We ran r2SCAN+rVV10 on NaSnP [P6₃mc, #186] (remark: without LO-TO splitting) and found that its top zone-centre optical mode is 328 cm⁻¹.
When aluminum orthophosphate [Cc, #9] is calculated with r2SCAN+rVV10 (remark: without LO-TO splitting), the top zone-centre optical mode is 1226 cm⁻¹.
We ran HSE06 hybrid DFT on K₂(ClF₄)(HF₂) [C2/m, #12] (remark: without LO-TO splitting) and found that its top zone-centre optical mode is 1371 cm⁻¹.
When BiAl(BO3)2 [C2] is calculated with r2SCAN meta-GGA (remark: without LO-TO splitting), the top zone-centre optical mode is 1449 cm⁻¹.